First-principles data

crystal & space group & case & functional & remark & result \\
\hline
orthorhombic Cu$_{2}$FeSiSe$_{4}$ & Pmn2$_{1}$, No. 31 & - & PBEsol & not the ground state & magnetization M 0.49 μB/atom \\
orthorhombic ScRhGa & Pnma, No. 62 & - & MACE-MPA-0 (machine-learned potential) & - & volume per atom 17.3 Å³ per atom \\
cubic Cu$_{7}$Cd & Fm-3m, No. 225 & -0.75% strain applied along the [001] axis & PBEsol & - & DOS near E$_{F}$ (about ±0.2 eV) 0.312 states/eV per atom; strain energy 0.145 meV/atom; uniaxial normal stress (compression negative) -0.511 GPa \\
orthorhombic CuGaS$_{2}$ & Ima2, No. 46 & - & SevenNet-0 (machine-learned potential) & - & E$_{form}$ -0.54 eV/atom \\
tetragonal ZrMoN$_{2}$ & P4/mmm, No. 123 & - & MACE-MPA-0 (machine-learned potential) & - & bulk modulus B$_{0}$ 283 GPa \\
hexagonal LiZrPd$_{2}$ & P6$_{3}$/mmc, No. 194 & - & PBEsol & - & E$_{form}$ -0.57 eV/atom \\
PdIn5 & P4/mmm & - & OFR2 & - & calculated electronic band gap 0.00 eV \\
cubic Cs$_{2}$PdF$_{6}$ & Fm-3m, No. 225 & - & HSE06 & - & calculated minimum direct band gap 4.491 eV \\
tetragonal LaPtIn$_{4}$Ga$_{2}$ & P4/mmm, No. 123 & (001) in-plane biaxial strain of +1.5% & r2SCAN & - & calculated electronic band gap 0.00 eV \\
InAlPSb & P-4m2 & - & PBE0 & - & calculated minimum direct band gap 1.578 eV \\
MgCo2Sn & P4/mmm & - & r2SCAN & - & bulk modulus B$_{0}$ 145 GPa \\
monoclinic C$_{4}$H$_{16}$Cl$_{4}$FeN$_{2}$ & P2$_{1}$/c, No. 14 & - & r²SCAN+D3(BJ) & - & cell parameter a 7.716 Å; b 11.10 Å; lattice parameter c 15.42 Å; density 1.600 g/cm3; mean NN distance 1.285 Å; β (conventional cell) 114.4 degrees \\
orthorhombic YCu$_{2}$BiO$_{2}$Se$_{2}$ & Cmm2, No. 35 & external pressure of 10 GPa & r2SCAN & - & calculated minimum direct band gap 1.834 eV \\
rhombohedral Ca$_{4}$Ni$_{4}$Si$_{3}$Ge & R3, No. 146 & (0001) in-plane biaxial strain of +4.5% & PBEsol & - & DOS near E$_{F}$ (about ±0.4 eV) 0.415 states/eV per atom; strain energy 28.45 meV/atom; avg. in-plane stress (+ = tension) 4.896 GPa \\
rhombohedral Si$_{3}$Ge$_{6}$C & R3m, No. 160 & +2% strain applied along the [0001] axis & r2SCAN & - & volume per atom 20.1 Å³ per atom \\
rhombohedral Ga$_{7}$P$_{2}$As$_{4}$Sb & R3m, No. 160 & - & HSE06 & doubtful: it includes the strain energy of another functional's geometry & E$_{form}$ -0.41 eV/atom \\
Ti3WRu3Co & P4mm & - & PBEsol & - & magnetization M 0.20 μB/atom \\
RbMgAgTe2 & Cmme & - & HSE06 & doubtful: it includes the strain energy of another functional's geometry & E$_{form}$ -0.86 eV/atom \\
orthorhombic Cu$_{4}$Zn$_{3}$ & Immm, No. 71 & - & HSE06 & - & calculated electronic band gap 0.00 eV \\
cubic TaRuCu$_{4}$ & F-43m, No. 216 & - & optB86b-vdW & - & volume per atom 12.7 Å³ per atom \\
triclinic Li$_{2}$AgAuAs$_{4}$ & P1, No. 1 & lattice fixed to that of Li$_{2}$AgAuP$_{4}$ & HSE06 & - & calculated electronic band gap 0.61 eV \\
monoclinic Y$_{4}$Ag$_{4}$Se$_{3}$STe$_{4}$ & Pm, No. 6 & under +1.8% shear between [001] and [010] & MN12-SX & - & calculated minimum direct band gap 2.371 eV \\
tetragonal Rh$_{2}$Co$_{3}$ & I4/mmm, No. 139 & external pressure of 6 GPa & WC & - & volume per atom 11.6 Å³ per atom \\
tetragonal NaLuRhSb & P-42m, No. 111 & - & PBEsol & - & ω$_{max}$(Γ) of the simulation cell 277.4 cm^-1; energy relative to the F-43m ordering 143.7 meV/atom \\
monoclinic NaCP & Cm, No. 8 & external pressure of 0.5 GPa & PBEsol & doubtful & hole effective mass (harmonic mean over directions) 1.646 mₑ \\
Cu2HgSnSSe3 & Amm2 & - & HSE06 & - & calculated electronic band gap 0.00 eV \\
YFe2GeP & I4mm & +2.4% uniaxial strain along [110] & r2SCAN & - & volume per atom 14.9 Å³ per atom \\
B8P6SbAs & Amm2 & -2.4% uniaxial strain along [001] & r2SCAN & - & m$_{e}$* 0.29 mₑ \\
monoclinic Li$_{4}$Sr$_{4}$As$_{3}$P & Pm, No. 6 & external pressure of 1 GPa & r2SCAN & doubtful: the cell isn't fully relaxed & m$_{e}$* 0.49 mₑ \\
trigonal Mn$_{6}$SSe$_{4}$Te & P3m1, No. 156 & - & PBEsol & - & magnetization M 2.45 μB/atom \\
monoclinic Ir$_{4}$Ni & C2/m, No. 12 & external pressure of 8 GPa & PBEsol & - & cell parameter a 4.626 Å; b 2.672 Å; lattice parameter c 10.77 Å; density 20.86 g/cm3; mean NN distance 2.593 Å; average distance from the Ni site to its 12 nearest neighbors 2.606 Å \\
orthorhombic CaCu$_{3}$O$_{4}$ & Cmmm, No. 65 & - & MACE-MPA-0 (machine-learned potential) & - & E$_{form}$ -1.26 eV/atom \\